Simulation summary

With r2SCAN+rVV10, we obtain for the reaction C2H2(g) → C2H2* (addition to dangling bonds; one C atom bonds to each site) at the two atoms of one dimer (bare Ge and bare Ge) on otherwise Cl-covered Ge(001)-2×1 (2.56 nm² cell) a length of the new C-Ge bond in the product (shorter of two) of 1.97 Å and a length of the new C-Ge bond in the product (longer of two) of 1.97 Å.